At the r2SCAN on HSE06 geometries level, a carbon–silicon defect pair (C_O–Si_Zr) in monoclinic zirconia (charge -1, spin 1/2, on the O site with 4 Zr at a mean 2.21 Å, about C1 symmetry, nucleus: Zr with 6 O at 2.04 to 2.30 Å and 1 C at 2.38 Å, 2.38 Å from the atom with the most spin) (remark: this charge is never the stable one; the isotropic part is numerically unsure by about 3 MHz; the isotropic part lacks core polarization; in a test radical the isotropic part was over 25% off the all-electron value) shows an isotropic hyperfine parameter a for zirconium-91 of -57.4 MHz.
At the r2SCAN on r2SCAN+rVV10 geometries level, a surface N atom (bonded to 3 Si, and to Ta of the adsorbate; level with the adsorbate-free surface's top heavy atom) beside intact adsorbed Ta(NtBu)(NEt2)3 on bare (0001)-oriented β-Si₃N₄ surface (surface coverage 0.67 nm⁻²) (remark: the surface is metastable, as it has a lower form) shows a ground-state Bader charge of N of -2.27 e and a Bader charge of N with the core hole (hole charge included) of -1.74 e.
At the rev-vdW-DF2 level, the surface reaction MoO₂Cl₂_ad → MoO₂Cl_ad + Cl_ad on Si-terminated Mo₃Si(110) in the presence of 11.8 coadsorbed O per nm² (lateral cell area: 1.35 nm²) (remark: this method missed its lab check on clean surfaces' barriers; the layer has a lower arrangement that the search missed; the surface itself rearranges; the layer rearranges into a higher form than its reference, and a lower one may exist; any barrier to entering the layer is left out) shows an apparent activation barrier, referenced to the gas-phase reactant of -0.75 eV.
According to RPBE//r2SCAN+rVV10, the etch step (*Ge)Ge(OH)3 + HF(g) → *GeH + GeF(OH)3(g) (HF breaking the last Ge-Ge back bond; once the site has reacted with 2 H2O) on Ge(111):H (1 H per top Ge) (1.25 nm² slab model) (remark: r2SCAN+rVV10 missed its lab check on barriers; may include the relief of strain in an etched pit) has a ΔE‡_rev (adsorbed products → TS) of 2.29 eV.